cubic perovskite BaRuO3 [Pm-3m], +1% uniaxial strain along [111]
functional: revPBE
remark: doubtful
DOS within ~0.2 eV of E<sub>F</sub>: 0.517 states/eV per atom
highest spin magnetic moment among all atomic sites: 1.117 μB